Simulation summary

Nb3Ni (Pm-3n, no. 223), point defect Co_Ni, 1 in 8; rev-vdW-DF2 (remark: doubtful: it includes the strain energy of another functional's geometry); substitution energy 0.04 eV
LiZrRhPb (F-43m, no. 216), neutral point defect V_Zr, 32-atom cell, from the pure elements; PBEsol; defect formation energy 2.12 eV
Y3Au5(10-10) surface (P-62m, no. 189), 12.6 Å film; PBEsol; work function 3.55 eV
Ba2MgGa7 (P-4m2), Ag substituting for Mg, 1 in 4; PBEsol; substitution energy 0.13 eV
YAsS(010) surface (Pnma, no. 62), 3.8 Å film; HSE06; ionization energy 5.62 eV
ordered TiRhAs0.25P0.75 (P-43m, no. 215); HSE06; calculated band gap 1.70 eV
Pt2Al3 (P-3m1), Pb substituting for Al (11-fold site), 1 in 27; PBEsol; substitution energy 2.41 eV
Sr3Sc4O9 (R3, no. 146); HISS; calculated widest gap near the Fermi level 5.866 eV; calculated gap between filled and empty levels 5.866 eV
ordered In0.4Al0.6P0.4As0.6 (C2, no. 5), neutral point defect As_Al (site 2 of 2), 30-atom cell, from the pure elements; r²SCAN+D4; defect formation energy 2.84 eV
Co2PdSi2 (P4/mbm, no. 127); PBEsol; lowest optical phonon at the zone centre (negative if imaginary) 26.30 cm⁻¹
PtCuTe4 (P2/m, no. 10), point defect Ag_Cu, 1 in 8; LDA; density of states within about 0.4 eV of the Fermi level 0.498 states/eV per atom
IrCo7Ni2(110) surface (C2/m, no. 12), 9.8 Å film; PBEsol; mean distance to the nearest neighbour 2.383 Å; distance between the film's outermost nuclei 8.996 Å; shortest distance between two atoms 2.329 Å
CsIrS2(11-20) surface (P6_3/mmc, no. 194), 9.4 Å film; HSE06; electron affinity 1.97 eV
Co2Pd(10-10) surface (P-62m, no. 189), 15.5 Å film; HSE06 (remark: doubtful: the cells may be in different spin or electronic states, so their differences needn't come from the stated change); net moment 1.45 μB/atom
AgAu5Cu10 (Immm, no. 71); r2SCAN; energy of formation -0.03 eV/atom
FeAl3Si2 (Pbcn), Zn substituting for Fe, 25% Zn; r2SCAN; density of states within about 0.4 eV of the Fermi level 0.272 states/eV per atom